{"formula": "Ga4TeSe3", "sg": "P3m1", "case": "+2.25% uniaxial strain along [11-20]", "xc": "rVV10", "atomic volume [Å³/atom]": 27.5}
{"formula": "Ni2GdB2", "sg": "C2/c, No. 15", "xc": "PBE+U", "atomic volume [Å³/atom]": 12.4}